compound & case & theory & remark & density of states within about 0.4 eV of the Fermi energy [states/eV per atom] \\
\hline
L10 PdFe & AFM stacking of FM (110) layers & DFT-PBEsol & doubtful & 1.642 \\